Crystal & Space group & Case & measured & Method & Remark & Result \\
\hline
CdZn5Se4TeS & P3 & - & - & GGA-PBEsol & - & bulk elastic modulus 62 GPa \\
(010)-oriented RuCo5Al6 surface & Cmmm & t_film = 6.0 Å & - & r²SCAN & - & workfunction 4.82 eV \\
dihafnium silicide (Hf2Si) & I4/mcm & (100) surface, t_film = 6.5 Å & - & HISS & - & calculated bandgap energy 0.00 eV \\
TaNO & I41md & - & - & GGA-PBEsol & - & bulk elastic modulus 216 GPa \\
V2Ni13 & P-1 & - & - & GGA-PBEsol & - & Debye temperature from elastic wave velocities 510.2 K \\
Ta4B3Sn & P63/mmc & neutral B vacancy (site 2 of 2), 48-atom cell & - & r2SCAN+SOC & - & average DOS within approximately ±0.4 eV of the Fermi level 0.269 states/eV per atom \\
Ga4PAsSb2 & Amm2 & neutral interstitial Ga, pure-element reservoirs, 32-atom supercell & - & optPBE-vdW & doubtful: it includes the strain energy of another functional's geometry & defect formation energy 1.99 eV \\
(110)-oriented MgHf2In3 surface & P4/mmm & t_film = 6.6 Å & - & GGA-PBEsol & - & workfunction 4.04 eV \\
MgLa2HfO6 & P21/c & - & - & HSEsol & - & calculated widest band gap in the vicinity of the Fermi level 6.126 eV; calculated HOMO-LUMO gap 6.126 eV \\
(100)-oriented ScZr2Co surface & Pnma & t_film = 6.2 Å & - & LDA & - & workfunction 3.73 eV \\
Mn2AlO6 & - & film with its surfaces parallel to the (10-10) planes, roughly 8 angstroms thick, using the ordered phase's crystallographic axes, outermost manganese atoms replaced by iron & - & r²SCAN & - & magnetization M 0.67 Bohr magnetons per atom \\
Mo2Co3Pt4 & C2/m & - & - & PET-OMat-S (machine-learned potential) & - & polycrystalline shear modulus in the Voigt-Reuss-Hill approximation 105.5 GPa; VRH Young's modulus 274.6 GPa; maximum zone-centre phonon frequency ω_max of the modelled cell 227.4 cm-1; Poisson's ratio from the Hill-averaged bulk and shear moduli 0.302; polycrystalline longitudinal elastic wave velocity v_l 4.936 km s⁻¹; aggregate shear-wave velocity V_S 2.631 km s⁻¹ \\
Ba2Al & P-62m & (10-10) surface, 7.6 Å film & - & r²SCAN & - & ⟨d_NN⟩ 3.256 Å; height difference between the highest and lowest nuclei in the film 5.279 Å; separation of the closest pair of atoms 2.921 Å \\
Sc8BiSbSe6 & Cmmm & - & - & HSE06 & - & calculated bandgap energy 0.00 eV \\
SnPt3S4Se4 & Cm & - & - & r2SCAN+D3(BJ) & - & calculated widest band gap in the vicinity of the Fermi level 0.362 eV; calculated HOMO-LUMO gap 0.362 eV \\
1T-platinum disulfide & - & Bi replacing S, substituted fraction x = 1/18 & - & rVV10 & doubtful & total spin magnetic moment of the cell 0.403 Bohr magnetons; largest on-site spin moment 0.053 Bohr magnetons \\
(010)-oriented BeCdHgTe3 surface & Cm & t_film = 8.7 Å & - & HSE06 & - & electron affinity 3.47 eV \\
EuBrI & Pnma & - & - & GGA-PBEsol & - & largest on-site spin moment 6.920 Bohr magnetons \\
Sc9Ni3PtAu5 & Cm & closely spaced dopants & - & HSEsol & doubtful: it includes the strain energy of another functional's geometry & pair association energy (negative favors association) 0.005 eV \\
Mn2GeI6 & P-31m & neutral Mn-site vacancy, 27-atom simulation cell & - & r²SCAN & not the ground state & total spin magnetic moment of the cell 23 Bohr magnetons; largest on-site spin moment 4.603 Bohr magnetons \\
magnesium orthosilicate (Mg2SiO4) & Cmc2_1 & Ta replacing Mg (4-fold site), substituted fraction x = 1/12 & undoped Mg2SiO4 (forsterite, Pnma): band gap 7.8 eV & GW (G0W0 from r2SCAN) & doubtful & calculated widest band gap in the vicinity of the Fermi level 3.366 eV \\
(101)-oriented Ta4Mo surface & I4/mmm & t_film = 9.5 Å & - & r2SCAN+SOC & doubtful: it includes the strain energy of another functional's geometry & surface energy γ 3.04 J/m^2 \\
Zn3CdGa2N2O4 & P1 & - & - & HSE06 & - & formation enthalpy -1.13 eV/atom \\
ScZnIn & P6_3mc & - & - & GGA-PBEsol & - & bulk elastic modulus 80 GPa \\
(110)-oriented L21 TiMn2Al surface & - & t_film = 6.2 Å & - & r²SCAN & doubtful & workfunction 4.26 eV \\
CaZn2TeO6 & R3 & - & - & r²SCAN & - & directional harmonic mean hole mass ⟨1/m_h*⟩⁻¹ 3.466 m_e \\
Mn2FePtNi4 & Cmmm & - & - & HSE06 & - & V/N 12.7 Å^3/atom \\
SrAu2AgAl2 & P-3m1 & (10-10) surface, 11.5 Å film & - & GGA-PBEsol & - & average DOS within approximately ±0.2 eV of the Fermi level 0.541 states/eV per atom \\
ordered Ta1.5Nb0.5O3 & P-1 & - & - & GGA-PBEsol & - & formation enthalpy -2.49 eV/atom \\
NbW2Ge2Si4 & I4mm & - & - & MACE-MPA-0 (machine-learned potential) & - & min. optical phonon freq. at Γ (imag. as negative) 91.76 cm-1 \\
ordered Sn0.5Ge0.5C & Amm2 & - & - & r²SCAN & - & V/N 19.4 Å^3/atom \\
strontium pyrotantalate (Sr2Ta2O7) & C2/m & (110) surface, t_film = 16.7 Å & bulk Sr2Ta2O7 (Cmcm): band gap 4.5 eV & r²SCAN & - & calculated bandgap energy 4.56 eV \\